Computed values

compound & system & theory & remark & result \\
\hline
In-Ga-O in the amorphous phase (In:Ga at. ratio 1:1) & O atom (bonded to 1 In and 2 Ga; 2.78 Å from the defect) at an O vacancy holding one H (charge +1; as H on metal; the missing O was bonded to 1 In and 3 Ga; nearest metals Ga at 1.8 Å, In at 2.0 Å, Ga at 2.5 Å, Ga at 2.7 Å and Ga at 3.0 Å) & HSE06 on r²SCAN geometries & such values missed their lab check; a learned potential made the glass; the sign means little, as η is near 1 & ¹⁷O quadrupole coupling constant (C_Q) 5.42 MHz \\
removal of one neutral OH fragment from the free HfF3(OH)⁻ ion to leave HfF3⁻ & - & ωB97M-V//ωB97X-D3(BJ) & not checked against measurements & dissociation energy at 0 K 4.56 eV \\